{"compound": "trigonal Au5In2Bi2", "space_group": "P-3m1", "method": "GGA-PBEsol", "volume per atom [Å³ per atom]": 22.6}
{"compound": "Ba3SrMg4", "space_group": "P4/mmm", "method": "r²SCAN", "a [angstrom]": 4.370, "length of lattice vector c [angstrom]": 16.97, "density [g cm⁻³]": 3.058, "mean distance to the closest neighbouring atom [angstrom]": 3.722}
{"compound": "orthorhombic ordered Ba0.5Ca0.5TiO3", "space_group": "Pmm2", "system": "-2.4% (100) biaxial strain", "method": "PBE0+SOC", "calculated minimum vertical band gap [eV]": 4.314}
{"compound": "FeGa4Al", "space_group": "I4/mcm", "method": "MACE-MPA-0 (machine-learned potential)", "enthalpy of formation [eV per atom]": -0.16}
{"compound": "C48H20I4", "space_group": "P-1", "method": "r2SCAN+D3(BJ)", "calculated minimum vertical band gap [eV]": 2.273}
{"compound": "tetragonal TiW2Al5", "space_group": "P4/mmm", "system": "uniaxial [110] strain of +1%", "method": "LAK", "average DOS within approximately ±0.2 eV of the Fermi level [states/eV per atom]": 0.514}
{"compound": "Sr4PbS5", "space_group": "I4/m", "method": "GGA-PBEsol", "enthalpy of formation [eV per atom]": -1.88}
{"compound": "rhombohedral ordered Hg0.75Zn0.25Se0.5Te0.5", "space_group": "R3m", "method": "LDA", "enthalpy of formation [eV per atom]": -0.18}